Computed values

polar orthorhombic (Pca21) Hf0.5Zr0.5O2 with S on 1.56% of the anion sites, stress-free, one quasi-random Hf16Zr16O63S cell / r2SCAN+rVV10 / effective number of nearest neighbors of S: 3.3 / mean bond distance of S to its bonded neighbours: 2.439 angstrom